compound	space group	case	theory	remark	axial hyperfine parameter b for ¹⁸³W (with A∥ = a + 2b) [MHz]
monoclinic hafnium oxide	-	defect pair of a W-on-Hf substitution and an Al-on-Hf substitution, charge 0, spin 1/2, about C1 symmetry, nucleus: W with 7 O at 1.93 to 2.20 Å, part of the defect and with the most spin	r2SCAN on HSE06 geometries	transition-metal guests' couplings missed their lab check; the orbital term is left out, and may be large; the isotropic part lacks core polarization; in a test radical the isotropic part was over 25% off the all-electron value	33.1
ordered Hf₀.₅Zr₀.₅O₂	Pc	defect pair of a W-on-Hf substitution and a La-on-Zr substitution, polar orthorhombic phase, Hf and Zr in alternate (001) planes, charge -2, spin 3/2, about C1 symmetry, nucleus: W with 6 O at 2.05 to 2.21 Å, part of the defect and with the most spin	DD-PBE0 on HSE06 geometries	transition-metal guests' couplings missed their lab check; the orbital term is left out, and may be large; the isotropic part lacks core polarization	-3.05